Formula & Space group & Theory & Result \\
\hline
TiW$_{2}$NbSi$_{4}$ (titanium tungsten niobium silicide) & Pmm2 & rev-vdW-DF2 & DOS near E$_{F}$ (about ±0.2 eV) 0.502 states/eV per atom \\
CrMnO$_{4}$ (chromium manganese oxide) & Cmmm & DFT (PBE) & DOS near E$_{F}$ (about ±0.2 eV) 0.280 states/eV per atom; spin polarisation in the vicinity of the Fermi level -75.16 %; maximum local spin moment 2.453 μ_B \\